Ga<sub>3</sub>In<sub>2</sub>N<sub>6</sub>Sc (Cm) / rev-vdW-DF2 / m<sub>e</sub>*: 0.14 mₑ
Al<sub>2</sub>InO<sub>6</sub>Sc (Cm) / DFT (PBEsol) / m<sub>e</sub>*: 0.38 mₑ
HfZrGe2O8 (I-4m2) / MS2 / m<sub>e</sub>*: 0.48 mₑ
Zn2HfGeO6 (R3) / mBJ / m<sub>e</sub>*: 0.40 mₑ